{"compound": "Cs2NbF4", "space_group": "I4/mmm", "method": "HSE", "formation energy [eV atom⁻¹]": -2.29}